Al2C4MgSi2 (space group P-3m1) by DFT-HSE06 => computed band gap 2.95 eV
ordered CdTe0.6Se0.4 (space group R3m) by DFT-HSE06 => computed band gap 1.07 eV [lab value: CdTe0.6Se0.4 (alloy): band gap = 1.32 eV (minimum of gap versus composition)]